Calculations on TaH₂Br₃ + AlH₃ → TaH₃Br₂ + AlH₂Br (gas-phase ligand exchange) with PBE0-D3(BJ)//ωB97X-D3(BJ) (remark: not checked against measurements) yield a molar reaction enthalpy Δ_rH at T = 298 K of -5.4 kJ/mol.
With CCSD(T)//ωB97X-D3(BJ), we obtain for the gas-phase protolysis SiH(N(CH3)2)(OH)2 + H2O → Si(N(CH3)2)(OH)3 + H2 a molar reaction enthalpy Δ_rH at T = 298 K of -108.5 kJ/mol.
With ωB97M-V//ωB97X-D3(BJ), we obtain for the insertion SiH(CH₃)₃(g) + SiF₂(g) → CH₃Si(CH₃)₂SiHF₂(g) a molar reaction enthalpy Δ_rH at T = 298 K of -105.1 kJ/mol, a Δ_rG(100 °C, 1 bar) of -46.7 kJ/mol, a Δ_rG(200 °C, 1 bar) of -30.3 kJ/mol, a Δ_rG(300 °C, 1 bar) of -13.9 kJ/mol and a Δ_rG(400 °C, 1 bar) of 2.3 kJ/mol.
With r2SCAN-D4//ωB97X-D3(BJ), we obtain for the gas-phase protolysis TaH3Cp2 + N2H4 → TaH2(NH2NH)Cp2 + H2 (remark: the same calculation in ωB97M-V missed its lab check on transition metals' reaction enthalpies) a molar reaction enthalpy Δ_rH at T = 298 K of 6.7 kJ/mol.